Calculated properties

compound	symmetry	functional	color coordinate L*	a* coordinate in CIELAB color space	CIELAB b*	CIE 1976 a,b chroma
monoclinic Mg₂Ag₂Al	C2/c, monoclinic	DFT-r2SCAN	86	0.00	-6	6